Within RPBE//r²SCAN+rVV10, the reaction S(g) → S(surface) on initially bare Cu(110), after adsorbing 8.4 S per nm² (0.72 nm² cell) (remark: r2SCAN+rVV10 missed its lab check; a rebuilt layer, which a real surface needn't reach) is found to have a mean reaction energy between zero coverage and this coverage of -3.86 eV.

the gas-phase dissociation FeCp(SiH3)(CO)⁻ → Fe(SiH3)(CO) + Cp⁻ was studied in ωB97M-V//ωB97X-D3(BJ) (remark: not checked against measurements), where its ΔE_diss(0 K) equals 2.87 eV.

Within PBEsol on HSE06 geometries, the Al self-interstitial (Alᵢ) in α-Al₂O₃ (charge +2, spin 1/2, about C3 symmetry, nucleus: O with 4 Al at 1.83 to 2.01 Å, 2.29 Å from the atom with the most spin, mean of 3 alike) (remark: this charge is never the stable one) is found to have a ¹⁷O hyperfine coupling (Axx + Ayy + Azz)/3 of -176 MHz, an anisotropic part b of the ¹⁷O hyperfine interaction (A∥ = a_iso + 2b) of -15.5 MHz, a quadrupolar coupling constant χ of oxygen-17 of -1.18 MHz and a N↑ − N↓ in the atom's Voronoi cell of 0.116 electrons.

gaseous MoMeCl2 (name: dichloro(methyl)molybdenum) was studied in binary-encounter-Bethe (BEB) theory on Hartree-Fock orbitals with an ωB97M-V threshold (remark: not checked against measurements; Hartree-Fock's electronic state may differ from DFT's), where its σ_ion (total, electron impact, 10 eV) equals 0.0994 Å², its σ_ion (total, electron impact, 12 eV) equals 0.332 Å², its σ_ion (total, electron impact, 15 eV) equals 1.76 Å², its σ_ion (total, electron impact, 20 eV) equals 5.10 Å², its σ_ion (total, electron impact, 30 eV) equals 9.44 Å² and its σ_ion (total, electron impact, 50 eV) equals 12.9 Å².

the gas-phase dissociative ionization e⁻ + MgCl(NCO) → Mg(NCO)⁺ + Cl + 2 e⁻ was studied in B2GP-PLYP-D3(BJ)//ωB97X-D3(BJ) (remark: not checked against measurements), where its thermochemical onset at 0 K equals 12.50 eV.

Within r²SCAN+rVV10, an S atom (bonded to H and C, and to Si of the surface) of intact adsorbed EtSH on dehydrated amorphous SiO₂ with strained, exposed Si sites and 1.4 free OH/nm² (at a coverage of 0.69/nm²) (remark: one small patch, and a learned potential made the glass; the surface is metastable, as it has a lower form; at best metastable, as a reacted form is lower) is found to have a length of the S–H bond of 1.34 angstrom, a length of the S–C bond of 1.82 angstrom, a S–Si(surf) bond length of 2.35 angstrom and a vertical position with respect to the top non-H surface atom prior to adsorption of 0.7 angstrom.

gaseous BiF2 (name: bismuth difluoride) was studied in binary-encounter-Bethe (BEB) theory on Hartree-Fock orbitals with an ωB97M-V threshold (remark: not checked against measurements), where its Maxwellian-averaged ionization rate coefficient at an electron temperature of 2 eV equals 1.8e-16 m³/s, its Maxwellian-averaged ionization rate coefficient at an electron temperature of 3 eV equals 1.2e-15 m³/s, its Maxwellian-averaged ionization rate coefficient at an electron temperature of 5 eV equals 6.9e-15 m³/s and its Maxwellian-averaged ionization rate coefficient at an electron temperature of 10 eV equals 3.5e-14 m³/s.

A Zn atom (bonded to 4 O at 1.91 to 2.26 Å) in amorphous oxide with a metal composition of In:Ga:Zn = 1:2:1 (pristine, quenched model 1) was studied in r²SCAN with semicore states (remark: such values missed their lab check; a learned potential made the glass), where its ⁶⁷Zn NMR quadrupolar coupling parameter C_Q equals 34.7 MHz.

Within HISS, oxygen vacancy near the interface of germanium (001) with Al₂O₃ (0.4 Å into the amorphous Al2O3 from interface 1, the upper (001) face of Ge against Al2O3, total charge 0, reaction: among the atoms of the O vacancy + H2, a step that breaks Ge-H, Ge-H and Al-O and forms Ge-H, Ge-H, Ge-O, O-Al, Al-O and Al-H) (remark: one path at one site in one model; not checked against measurements) is found to have a reaction energy of 0.75 eV.

Within r2SCAN, Ru [P6₃/mmc] (tensile loading in the [10-11] direction, uniaxial stress state) (remark: not checked against measurements) is found to have an engineering strain corresponding to the ideal tensile strength of 10 %.

Within r2SCAN, an unsupported (111) film with a thickness of 1.23 nm, made of CoSi₂ [Fm-3m] (12-atomic-layer slab, both surfaces Si-terminated, unrelaxed spacing of 0.77 Å to the subsurface Co layer, ordered Cl adlayer (8.2 atoms/nm²) on the top surface, T = 300 K, transport along [1-21]) (remark: not checked against measurements) is found to have a Sharvin conductance per unit width with EF shifted by -0.2 eV of 12.5 G₀/nm, a Sharvin conductance per unit width with EF shifted by -0.1 eV of 12.1 G₀/nm, a Sharvin conductance per unit width with EF shifted by +0.1 eV of 9.72 G₀/nm and a Sharvin conductance per unit width with EF shifted by +0.2 eV of 8.63 G₀/nm.

Within r²SCAN+rVV10, an O vacancy near the interface of amorphous SiO2 on monolayer MoS2 (2.5 Å into the amorphous SiO2 from interface 1, total charge 0, reaction: Si-Si + HF → Si-F + H-Si) (remark: one path at one site in one model; not checked against measurements) is found to have a forward activation energy of 0.95 eV, a reverse energy barrier of 3.71 eV and a reaction energy of -2.75 eV.

Within HSE06-D3(BJ)//r²SCAN+rVV10, the reaction Mg(C5H5)2(g) + NH2* → NH(MgC5H5)* + C5H6(g) (exchange with a surface group; the two bonds swap partners) at a surface Ga atom on otherwise H-terminated In₀.₂₅Ga₀.₇₅N(0001) (H-covered to 0.75 monolayer, next to an H-covered Ga, 1.11 nm² periodic surface cell) (remark: not checked against measurements; one random arrangement of the alloy) is found to have a reaction energy from separated reactants to separated products of -0.10 eV, a reaction energy excluding product desorption (separated reactants to adsorbed products) of -1.14 eV and an energy needed to release the adsorbed product into the gas phase of 1.04 eV.

Within HSE06, a complex of an interstitial F atom and a Ge vacancy defect (Fᵢ–Vac_Ge) in zinc-blende SiGe (chemically ordered alloy, total spin moment of 2 μ_B in the -1 charge state and 1 μ_B in the -2 charge state) (remark: the spin is unsure; such energies were too low in their lab check) is found to have a vertical optical transition energy for electron ionization at q = -2 of 0.24 eV and an Eem^vert (h⁺ capture, initial q = -2) of 0.85 eV.

A gain peak (mostly the antisymmetric C-H stretch of CH3 bonded to Si) in the infrared difference spectrum (after less before, reacting groups only, field normal to the surface, 20 cm-1 line width) of the step O-H* + SiMe3(NMe2) → O-SiMe3* + HNMe2 on hydroxylated MgO(111), with 13.1 bridging OH per nm² (cell area 0.9 nm²) was studied in r²SCAN+rVV10 (remark: such values missed their lab check in r2SCAN+rVV10; the product may have lower forms), where its harmonic normal-mode frequency equals 3078 cm^-1.

a parallel bilayer of MoSe2 sliding from AbA BcB to AbA CaC stacking (sites lettered from the bottom, anions in capitals) was studied in LDA (remark: not checked against measurements), where its lattice parameter fixed to that of the isolated monolayer equals 3.244 angstrom, its change in the electrostatic potential discontinuity, top-side minus bottom-side vacuum equals 139.3 mV, its switchable 2D polarization (half the absolute change in out-of-plane dipole moment per unit area) equals 0.617 pC/m, its E_barrier for interlayer sliding equals 20.42 meV per unit cell, its area-normalised energy barrier to interlayer sliding equals 2.241 meV/Å² and its interlayer shear strength equals 613 MPa.

the isolated neutral Si–Rb diatomic system (collision: head-on, energy: CM frame, electronic state: lowest found) was studied in scalar-relativistic r²SCAN (remark: not checked against measurements), where its r_min at 1000 eV equals 0.512 angstrom and its r_min at 3000 eV equals 0.3348 angstrom.

Within RPBE, Ag on Mo's site next to a vacancy of Mo in Mo [Im-3m] (in the lowest form on its migration path) (remark: the same calculation in PBEsol missed its lab check) is found to have a defect relaxation volume of -4.3 Å^3.

Within harmonic transition-state theory on RPBE//rev-vdW-DF2, the reaction Mo((CH3)3CN)2(N(CH3)2)(NH)* → Mo((CH3)3CN)2(N(CH3)2)* + NH* on Mo/N-terminated β-Mo2N(001) (remark: the program warned about an electronic state) is found to have a lg(k_fwd/s⁻¹) at 200 °C of 1.9, a lg(k_fwd/s⁻¹) at 300 °C of 3.8, a lg(k_fwd/s⁻¹) at 400 °C of 5.2 and a log10 of the site-normalized backward rate constant in s⁻¹ at unit coverages, 300 °C of 3.2.

Within HSE06 on r²SCAN+rVV10 geometries, a free-standing (100) film of 6 cation layers cut from antipolar orthorhombic (Pbca) ZrO2 (indexed on a 10.1 × 5.3 × 5.1 Å cell, at +1.5% biaxial strain, bare) (remark: not checked against measurements; the k-mesh can miss a band edge) is found to have an electron affinity from the bulk CBM, averaged over both surfaces of 3.24 eV.

Within r²SCAN-D4//ωB97X-D3(BJ), the gas-phase dissociative electron attachment e⁻ + Co(NH2) → Co⁻ + NH2 (remark: not checked against measurements) is found to have a thermochemical onset at 0 K of 1.87 eV.

YRuB₂ [Pnma] (r2SCAN-optimized geometry with lattice parameters b < a < c) was studied in HSE06, where its ρ₀λ product along a (constant mean free path approximation) equals 24.5 ×10⁻¹⁶ Ω m², its (ρ₀λ)_b, constant mean free path equals 23.1 ×10⁻¹⁶ Ω m², its c-axis ρ₀λ figure of merit in the constant-mean-free-path approximation equals 28.0 ×10⁻¹⁶ Ω m² and its resistivity times electron mean free path (same λ for all states, from the directional mean of the conductivity) equals 25.0 ×10⁻¹⁶ Ω m².

An ordered monolayer of the phosphonic acid C8H19O3P (R-PO(OH)2 → RPO3H* + ½ H2, R = octyl) on pristine (111) facet of Ag (coverage 3.97 molecules nm⁻², 2 per surface cell) was studied in r²SCAN+rVV10 on rev-vdW-DF2 geometries (remark: not checked against measurements), where its energy of reaction per attached molecule starting from the unfunctionalised substrate and the gas (negative if downhill) equals -2.00 eV and its Φ_bare equals 4.55 eV.

Within r²SCAN with HSE06 band edges, an interstitial B atom (Bᵢ) in rhombohedral BaTiO₃ (remark: a lower state may be missing; a further charge may be stable) is found to have a q_max (stable charge states) of 3 e and a minimum stable charge state of 1 e.

A Zn atom (bonded to 4 O at 1.87 to 2.08 Å) in amorphous oxide with a metal composition of In:Ga:Zn = 1:1:2 (pristine, quenched model 4) was studied in r²SCAN with semicore states (remark: such values missed their lab check; a learned potential made the glass), where its ⁶⁷Zn NMR quadrupolar coupling parameter C_Q equals -27.8 MHz.

Within r²SCAN on r²SCAN+rVV10 geometries, a surface N atom (bonded to 2 Si, and to C of the adsorbate; 0.4 Å below the adsorbate-free surface's top heavy atom) beside intact adsorbed RuCp2 on clean β-Si₃N₄(0001) surface (at a coverage of 0.67/nm²) (remark: the surface is metastable, as it has a lower form; partly dissociated, with a bond stretched by over 18%) is found to have a ground-state Bader charge of N of -1.93 e and an atoms-in-molecules (AIM) charge on N with the core vacancy present and its charge counted of -1.54 e.

The reaction H* + H* → H2(g) (recombinative desorption) at the two atoms of one dimer (Si-H and Si-H) on H-terminated Si₀.₂₅Ge₀.₇₅(001)-(2×1), pseudomorphically strained to Si (−3.0%) (2.36 nm² surface cell) was studied in RPBE//r²SCAN+rVV10 (remark: r2SCAN+rVV10 missed its lab check on barriers; one random arrangement of the alloy), where its Ea equals 2.47 eV and its backward barrier from the adsorbed products equals 0.76 eV.

Within HSE06, an O atom (bonded to 2 Si at 1.61 to 1.66 Å with an angle of 133°; 5.2 Å from the defect's centre; 1.6 Å into the amorphous SiO2 from the interface) at a regular Si-Si bond with added F (charge -1; 0.4 Å into the Si from the interface) in a stack of SiO₂-covered Si(001) (model #3) (remark: one small model of the interface; the passivant doesn't stay bonded at the defect; the named bond stays whole, and another breaks) is found to have a q_O (IAO, ground state) of -0.91 e.

Cu at the coincidence-site-lattice interface Ru(0001)/β-Si₃N₄(0001) (one impurity atom per 1.58 nm², near-coincidence match of 25:3 surface cells, in-plane rotation 30°, misfit accommodated by straining Si₃N₄ 2.6% and 2.6%) was studied in r2SCAN (remark: this method missed its lab check; an idealized interface, with no sites tried inside the Si3N4; may not be fully relaxed; includes a transfer of charge that parted faces wouldn't have), where its ΔW_sep per solute atom (Rice-Wang), solute on the Si₃N₄ fracture surface, negative for embrittlement equals 0.78 eV and its segregation-induced change in W_sep per unit area (solute staying on the Si₃N₄ fracture surface) equals 0.08 J m⁻².

Within HSE06 on r²SCAN geometries, InGaZnO4 (R3m) with Ce on 25% of the In sites (3.1×10²¹ cm⁻³) (crystal with Ga and Zn in separate layers, periodic array of neutral dopants, at the undoped r2SCAN lattice, no spin-orbit coupling) (remark: this method missed its lab check; other states lie between the host-like edges) is found to have a calculated doping-induced band gap change between the host-like band edges of 0.362 eV.

B migration by the interstitial mechanism in W [Im-3m] (at the highest saddle for diffusion in three dimensions, B next to 4 W) was studied in r2SCAN (remark: rough, from a coarse k-mesh), where its defect relaxation volume equals 10.4 Å^3.

Within DD-PBE0, an O vacancy in amorphous In-Ga-Zn oxide (In:Ga:Zn = 4:1:1) (mean over sites) (remark: a learned potential made the glass; not checked against measurements; only 8 of 28 sites gave a value; in r2SCAN it would probably ionise first at most sites; a larger cell would probably lower r2SCAN's barrier at most sites) is found to have a lowest single-step vacancy migration energy, charge state 0 of 1.60 eV.